Computed values

r2SCAN predicts that C2H4N2Te2 (P21/c) (remark: doubtful) has a directionally averaged hole effective mass (harmonic mean) of 1.052 m₀. r2SCAN+D3(BJ) predicts that SnGeS2Se2 (Cm) (remark: doubtful) has a directionally averaged hole effective mass (harmonic mean) of 0.582 m₀.